We ran r²SCAN on LiYI4 in P2/c, No. 13 and found that its shear modulus is 5 GPa and its tensile modulus is 13 GPa.